Calculated properties

1. Pb2ZrO2Se2 (space group I4/mmm): DFT-HSE06 electron effective mass 0.30 mₑ